| compound | system | functional | remark | result |
|---|---|---|---|---|
| amorphous HfO2 surface with an OH density of 6.7 nm⁻² | methoxo(methyl)bis(methylcyclopentadienyl)hafnium adsorbed on a full inhibitor layer of trimethoxy(propyl)silane (bound by Si(nPr)(OMe)3 + H* → SiC5H13O2* + CH4O; 2.5 per nm²), 1.19 nm² supercell | transition-state theory on ωB97M-V//r²SCAN+rVV10 | not checked against measurements; one patch of a glass that a learned potential made; with estimated vibrations | molecular desorption activation energy from the local Arrhenius slope at 250 °C 0.87 eV; log10 k_des (k_des in s⁻¹) for desorption of the intact molecule at 150 °C 8.4; log10 k_des (k_des in s⁻¹) for desorption of the intact molecule at 250 °C 10.4; log10 k_des (k_des in s⁻¹) for desorption of the intact molecule at 350 °C 11.7 |
| NH2/NH-terminated amorphous Si3N4 (4.3 NH2/nm², 4.3 NH/nm²) | MoO2Cl2 adsorbed on a full inhibitor layer of 1,2-ethanedithiol (bound by ethanedithiol + NH2* → C2H5S2* + NH3; 3.4 per nm²), 1.16 nm² supercell | transition-state theory on HSE06-D3(BJ)//r²SCAN+rVV10 | not checked against measurements; one patch of a glass that a learned potential made; the reference layer relaxed to a lower form; the slab has a lower form; with estimated vibrations | molecular desorption activation energy from the local Arrhenius slope at 400 °C 0.68 eV; log10 k_des (k_des in s⁻¹) for desorption of the intact molecule at 250 °C 11.2; log10 k_des (k_des in s⁻¹) for desorption of the intact molecule at 400 °C 12.7 |
| amorphous Al2O3 surface with an OH density of 7.2 nm⁻² | Mo(CO)6 adsorbed on a full inhibitor layer of ethanethiol (bound by EtSH + OH* → C2H5S* + H2O; 4.5 per nm²), less one molecule per cell,, 1.11 nm² supercell | transition-state theory on optB88-vdW//r²SCAN+rVV10 | not checked against measurements; one patch of a glass that a learned potential made; the slab has a lower form; with estimated vibrations | molecular desorption activation energy from the local Arrhenius slope at 250 °C 0.72 eV; log10 k_des (k_des in s⁻¹) for desorption of the intact molecule at 150 °C 7.9; log10 k_des (k_des in s⁻¹) for desorption of the intact molecule at 250 °C 9.5; log10 k_des (k_des in s⁻¹) for desorption of the intact molecule at 350 °C 10.6 |
| amorphous TiO2 surface with an OH density of 4.1 nm⁻² | MoO2Cl2 adsorbed on a full inhibitor layer of acetic acid (bound by AcOH + OH* → C2H3O2* + H2O; 4.1 per nm²), less one molecule per cell,, 1.46 nm² supercell | transition-state theory on rev-vdW-DF2//r²SCAN+rVV10 | not checked against measurements; one patch of a glass that a learned potential made; with estimated vibrations | molecular desorption activation energy from the local Arrhenius slope at 400 °C 0.75 eV; log10 k_des (k_des in s⁻¹) for desorption of the intact molecule at 250 °C 10.7; log10 k_des (k_des in s⁻¹) for desorption of the intact molecule at 400 °C 12.3 |
| W (110), bare | Mo(CO)6 adsorbed on a full inhibitor layer of N,N-dimethylaniline (bound by PhNMe2 → C8H10N* + ½ H2; 2.0 per nm²), less one molecule per cell,, 1.48 nm² supercell | transition-state theory on optB88-vdW//r²SCAN+rVV10 | not checked against measurements; the adsorbed molecule has taken so much charge that it has all but reacted; with estimated vibrations | molecular desorption activation energy from the local Arrhenius slope at 250 °C 4.54 eV; log10 k_des (k_des in s⁻¹) for desorption of the intact molecule at 150 °C -34.5; log10 k_des (k_des in s⁻¹) for desorption of the intact molecule at 250 °C -24.2; log10 k_des (k_des in s⁻¹) for desorption of the intact molecule at 350 °C -17.2 |
| amorphous SiO2 surface with an OH density of 4.1 nm⁻² | MoOCl4 adsorbed on a full inhibitor layer of acetic acid (bound by AcOH + OH* → C2H3O2* + H2O; 3.4 per nm²), less one molecule per cell,, 1.45 nm² supercell | transition-state theory on optB88-vdW//r²SCAN+rVV10 | not checked against measurements; one patch of a glass that a learned potential made; the slab has a lower form; with estimated vibrations | molecular desorption activation energy from the local Arrhenius slope at 400 °C 1.00 eV; log10 k_des (k_des in s⁻¹) for desorption of the intact molecule at 250 °C 7.8; log10 k_des (k_des in s⁻¹) for desorption of the intact molecule at 400 °C 10.0; log10 k_des (k_des in s⁻¹) for desorption of the intact molecule at 550 °C 11.3 |
| amorphous Ta2O5 with 4.7 OH per nm² | MoO2Cl2 adsorbed on a full inhibitor layer of trimethoxy(propyl)silane (bound by Si(nPr)(OMe)3 + H* → SiC5H13O2* + CH4O; 1.6 per nm²), 1.27 nm² cell | transition-state theory on ωB97M-V//r²SCAN+rVV10 | not checked against measurements; one patch of a glass that a learned potential made; the slab has a lower form; with estimated vibrations | molecular desorption activation energy from the local Arrhenius slope at 400 °C 0.90 eV; log10 k_des (k_des in s⁻¹) for desorption of the intact molecule at 250 °C 9.2; log10 k_des (k_des in s⁻¹) for desorption of the intact molecule at 400 °C 11.1; log10 k_des (k_des in s⁻¹) for desorption of the intact molecule at 550 °C 12.3 |
| bare Ru(0001) | bis(ethylcyclopentadienyl)ruthenium adsorbed on a full inhibitor layer of benzenethiol (bound by PhSH → C6H5* + S* + ½ H2; 1.9 per nm²), 1.57 nm² cell | transition-state theory on optB88-vdW//r²SCAN+rVV10 | not checked against measurements; with estimated vibrations | molecular desorption activation energy from the local Arrhenius slope at 250 °C 0.90 eV; log10 k_des (k_des in s⁻¹) for desorption of the intact molecule at 150 °C 7.5; log10 k_des (k_des in s⁻¹) for desorption of the intact molecule at 250 °C 9.6; log10 k_des (k_des in s⁻¹) for desorption of the intact molecule at 350 °C 10.9 |
| Cu2O(100) model of the Cu native oxide, with 5.6 bridging OH sites per nm² | MoCl5 adsorbed on a full inhibitor layer of bis(dimethylamino)dimethylsilane (bound by SiMe2(NMe2)2 + H* → SiC4H12N* + C2H7N; 1.4 per nm²), 1.43 nm² supercell | transition-state theory on r²SCAN+rVV10 | not checked against measurements; with estimated vibrations | molecular desorption activation energy from the local Arrhenius slope at 400 °C 2.49 eV; log10(ν_des / s⁻¹) for desorption of the intact molecule at 400 °C 16.9; log10 k_des (k_des in s⁻¹) for desorption of the intact molecule at 250 °C -7.1; log10 k_des (k_des in s⁻¹) for desorption of the intact molecule at 400 °C -1.8; log10 k_des (k_des in s⁻¹) for desorption of the intact molecule at 550 °C 1.6 |
| bare Ge(100), with buckled dimers (p(2×2)) | SiCl4 adsorbed, 1.28 nm² cell | transition-state theory on optB88-vdW//r²SCAN+rVV10 | not checked against measurements | molecular desorption activation energy from the local Arrhenius slope at 250 °C 0.41 eV; log10 k_des (k_des in s⁻¹) for desorption of the intact molecule at 150 °C 10.6; log10 k_des (k_des in s⁻¹) for desorption of the intact molecule at 250 °C 11.6; log10 k_des (k_des in s⁻¹) for desorption of the intact molecule at 350 °C 12.2; log10 k_des (k_des in s⁻¹) for desorption of the intact molecule at 450 °C 12.7 |
| clean TiN (100) facet | H2O adsorbed on a full inhibitor layer of butanethiol (bound by BuSH → C4H9S* + ½ H2; 5.6 per nm²), 1.78 nm² supercell | transition-state theory on rev-vdW-DF2//r²SCAN+rVV10 | r2SCAN+rVV10 missed its lab check on layers' densities and losses; includes a rearrangement of the surface | molecular desorption activation energy from the local Arrhenius slope at 250 °C 0.55 eV; log10 k_des (k_des in s⁻¹) for desorption of the intact molecule at 150 °C 10.5; log10 k_des (k_des in s⁻¹) for desorption of the intact molecule at 250 °C 11.8; log10 k_des (k_des in s⁻¹) for desorption of the intact molecule at 350 °C 12.7 |
| m-ZrO2(-111) hydroxylated with 4.5 bridging OH nm⁻² | tetrakis(dimethylamido)hafnium adsorbed on a full inhibitor layer of butylphosphonic acid (bound by BuPO3H2 + OH* → PC4H10O3* + H2O; 4.5 per nm²), less one molecule per cell,, 1.33 nm² supercell | transition-state theory on HSE06-D3(BJ)//r²SCAN+rVV10 | not checked against measurements; the reference layer relaxed to a lower form; with estimated vibrations | molecular desorption activation energy from the local Arrhenius slope at 250 °C 0.79 eV; log10 k_des (k_des in s⁻¹) for desorption of the intact molecule at 150 °C 9.7; log10 k_des (k_des in s⁻¹) for desorption of the intact molecule at 250 °C 11.5; log10 k_des (k_des in s⁻¹) for desorption of the intact molecule at 350 °C 12.7 |